Computed values

Boltzmann equation in PET-MAD, on a structure that the potential relaxed and DFT didn't predicts that BaBrCl (barium bromochloride) (Amm2) (temperature: 300) has a mean lattice thermal conductivity at 300 K by the Boltzmann equation in a learned potential of 0.53 W/(m K), a lattice thermal conductivity in its best direction at 300 K by the Boltzmann equation in a learned potential of 0.55 W/(m K), a lattice thermal conductivity in its worst direction at 300 K by the Boltzmann equation in a learned potential of 0.51 W/(m K), a ratio of the best direction's lattice thermal conductivity to the worst's at 300 K by the Boltzmann equation in a learned potential of 1.09, a mean lattice thermal conductivity with one isotope of each element at 300 K by the Boltzmann equation in a learned potential of 0.53 W/(m K) and a mean width of the phonons, as a share of their frequency, at 300 K by the Boltzmann equation in a learned potential of 6.3 %.
Boltzmann equation in PET-MAD, on a structure that the potential relaxed and DFT didn't predicts that TiSnO4 (Pnc2) (temperature: 300) has a mean lattice thermal conductivity at 300 K by the Boltzmann equation in a learned potential of 11.86 W/(m K), a lattice thermal conductivity in its best direction at 300 K by the Boltzmann equation in a learned potential of 14.10 W/(m K), a lattice thermal conductivity in its worst direction at 300 K by the Boltzmann equation in a learned potential of 9.71 W/(m K), a ratio of the best direction's lattice thermal conductivity to the worst's at 300 K by the Boltzmann equation in a learned potential of 1.45, a mean lattice thermal conductivity with one isotope of each element at 300 K by the Boltzmann equation in a learned potential of 12.07 W/(m K) and a mean width of the phonons, as a share of their frequency, at 300 K by the Boltzmann equation in a learned potential of 1.2 %.
Boltzmann equation in PET-MAD, on a structure that the potential relaxed and DFT didn't predicts that ThZnN2 (R-3m) (temperature: 300) has a mean lattice thermal conductivity at 300 K by the Boltzmann equation in a learned potential of 15.05 W/(m K), a lattice thermal conductivity in its best direction at 300 K by the Boltzmann equation in a learned potential of 15.09 W/(m K), a lattice thermal conductivity in its worst direction at 300 K by the Boltzmann equation in a learned potential of 14.96 W/(m K), a ratio of the best direction's lattice thermal conductivity to the worst's at 300 K by the Boltzmann equation in a learned potential of 1.01, a mean lattice thermal conductivity with one isotope of each element at 300 K by the Boltzmann equation in a learned potential of 15.24 W/(m K) and a mean width of the phonons, as a share of their frequency, at 300 K by the Boltzmann equation in a learned potential of 1.8 %.
Boltzmann equation in PET-MAD, on a structure that the potential relaxed and DFT didn't gives ordered Ba0.5Ca0.5ZnSb (P63/mmc) (temperature: 300) a mean lattice thermal conductivity at 300 K by the Boltzmann equation in a learned potential of 2.45 W/(m K), a lattice thermal conductivity in its best direction at 300 K by the Boltzmann equation in a learned potential of 2.54 W/(m K), a lattice thermal conductivity in its worst direction at 300 K by the Boltzmann equation in a learned potential of 2.28 W/(m K), a ratio of the best direction's lattice thermal conductivity to the worst's at 300 K by the Boltzmann equation in a learned potential of 1.11, a mean lattice thermal conductivity with one isotope of each element at 300 K by the Boltzmann equation in a learned potential of 2.48 W/(m K) and a mean width of the phonons, as a share of their frequency, at 300 K by the Boltzmann equation in a learned potential of 1.5 %.
Boltzmann equation in PET-OMat, on a structure that the potential relaxed and DFT didn't predicts that ThRb2O3 (C2/m) (temperature: 300) has a mean lattice thermal conductivity at 300 K by the Boltzmann equation in a learned potential of 1.51 W/(m K), a lattice thermal conductivity in its best direction at 300 K by the Boltzmann equation in a learned potential of 1.95 W/(m K), a lattice thermal conductivity in its worst direction at 300 K by the Boltzmann equation in a learned potential of 1.18 W/(m K), a ratio of the best direction's lattice thermal conductivity to the worst's at 300 K by the Boltzmann equation in a learned potential of 1.65, a mean lattice thermal conductivity with one isotope of each element at 300 K by the Boltzmann equation in a learned potential of 1.52 W/(m K) and a mean width of the phonons, as a share of their frequency, at 300 K by the Boltzmann equation in a learned potential of 3.9 %.
Boltzmann equation in PET-MAD, on a structure that the potential relaxed and DFT didn't predicts that Na3AlP2 (Ibam) (temperature: 300) has a mean lattice thermal conductivity at 300 K by the Boltzmann equation in a learned potential of 1.50 W/(m K), a lattice thermal conductivity in its best direction at 300 K by the Boltzmann equation in a learned potential of 1.93 W/(m K), a lattice thermal conductivity in its worst direction at 300 K by the Boltzmann equation in a learned potential of 1.27 W/(m K), a ratio of the best direction's lattice thermal conductivity to the worst's at 300 K by the Boltzmann equation in a learned potential of 1.52, a mean lattice thermal conductivity with one isotope of each element at 300 K by the Boltzmann equation in a learned potential of 1.50 W/(m K) and a mean width of the phonons, as a share of their frequency, at 300 K by the Boltzmann equation in a learned potential of 5.1 %.
Boltzmann equation in PET-MAD, on a structure that the potential relaxed and DFT didn't gives Pt3PdS4 (Pmmm) (temperature: 300) a mean lattice thermal conductivity at 300 K by the Boltzmann equation in a learned potential of 41.74 W/(m K), a lattice thermal conductivity in its best direction at 300 K by the Boltzmann equation in a learned potential of 50.40 W/(m K), a lattice thermal conductivity in its worst direction at 300 K by the Boltzmann equation in a learned potential of 28.75 W/(m K), a ratio of the best direction's lattice thermal conductivity to the worst's at 300 K by the Boltzmann equation in a learned potential of 1.75, a mean lattice thermal conductivity with one isotope of each element at 300 K by the Boltzmann equation in a learned potential of 43.78 W/(m K) and a mean width of the phonons, as a share of their frequency, at 300 K by the Boltzmann equation in a learned potential of 0.3 %.
Boltzmann equation in PET-OMAD, on a structure that the potential relaxed and DFT didn't predicts that CsSbO3 (P21/m) (temperature: 300) has a mean lattice thermal conductivity at 300 K by the Boltzmann equation in a learned potential of 0.77 W/(m K), a lattice thermal conductivity in its best direction at 300 K by the Boltzmann equation in a learned potential of 1.46 W/(m K), a lattice thermal conductivity in its worst direction at 300 K by the Boltzmann equation in a learned potential of 0.29 W/(m K), a ratio of the best direction's lattice thermal conductivity to the worst's at 300 K by the Boltzmann equation in a learned potential of 4.97, a mean lattice thermal conductivity with one isotope of each element at 300 K by the Boltzmann equation in a learned potential of 0.77 W/(m K) and a mean width of the phonons, as a share of their frequency, at 300 K by the Boltzmann equation in a learned potential of 6.9 %.
Boltzmann equation in PET-MAD, on a structure that the potential relaxed and DFT didn't gives RhIrS3 (P2/c) (temperature: 300) a mean lattice thermal conductivity at 300 K by the Boltzmann equation in a learned potential of 21.88 W/(m K), a lattice thermal conductivity in its best direction at 300 K by the Boltzmann equation in a learned potential of 26.61 W/(m K), a lattice thermal conductivity in its worst direction at 300 K by the Boltzmann equation in a learned potential of 16.11 W/(m K), a ratio of the best direction's lattice thermal conductivity to the worst's at 300 K by the Boltzmann equation in a learned potential of 1.65, a mean lattice thermal conductivity with one isotope of each element at 300 K by the Boltzmann equation in a learned potential of 22.09 W/(m K) and a mean width of the phonons, as a share of their frequency, at 300 K by the Boltzmann equation in a learned potential of 0.4 %.
Boltzmann equation in PET-MAD, on a structure that the potential relaxed and DFT didn't predicts that RbCsGeSe3 (C2/m) (temperature: 300) has a mean lattice thermal conductivity at 300 K by the Boltzmann equation in a learned potential of 0.36 W/(m K), a lattice thermal conductivity in its best direction at 300 K by the Boltzmann equation in a learned potential of 0.44 W/(m K), a lattice thermal conductivity in its worst direction at 300 K by the Boltzmann equation in a learned potential of 0.26 W/(m K), a ratio of the best direction's lattice thermal conductivity to the worst's at 300 K by the Boltzmann equation in a learned potential of 1.66, a mean lattice thermal conductivity with one isotope of each element at 300 K by the Boltzmann equation in a learned potential of 0.37 W/(m K) and a mean width of the phonons, as a share of their frequency, at 300 K by the Boltzmann equation in a learned potential of 7.9 %.
Boltzmann equation in PET-MAD, on a structure that the potential relaxed and DFT didn't gives stannite GaZn2CuS4 (temperature: 300) a mean lattice thermal conductivity at 300 K by the Boltzmann equation in a learned potential of 11.96 W/(m K), a lattice thermal conductivity in its best direction at 300 K by the Boltzmann equation in a learned potential of 12.02 W/(m K), a lattice thermal conductivity in its worst direction at 300 K by the Boltzmann equation in a learned potential of 11.92 W/(m K), a ratio of the best direction's lattice thermal conductivity to the worst's at 300 K by the Boltzmann equation in a learned potential of 1.01, a mean lattice thermal conductivity with one isotope of each element at 300 K by the Boltzmann equation in a learned potential of 12.12 W/(m K) and a mean width of the phonons, as a share of their frequency, at 300 K by the Boltzmann equation in a learned potential of 2.5 %.
Boltzmann equation in PET-MAD, on a structure that the potential relaxed and DFT didn't predicts that Ca3PdO4 (C2/m) (temperature: 300) has a mean lattice thermal conductivity at 300 K by the Boltzmann equation in a learned potential of 11.15 W/(m K), a lattice thermal conductivity in its best direction at 300 K by the Boltzmann equation in a learned potential of 20.95 W/(m K), a lattice thermal conductivity in its worst direction at 300 K by the Boltzmann equation in a learned potential of 5.17 W/(m K), a ratio of the best direction's lattice thermal conductivity to the worst's at 300 K by the Boltzmann equation in a learned potential of 4.05, a mean lattice thermal conductivity with one isotope of each element at 300 K by the Boltzmann equation in a learned potential of 11.44 W/(m K) and a mean width of the phonons, as a share of their frequency, at 300 K by the Boltzmann equation in a learned potential of 1.4 %.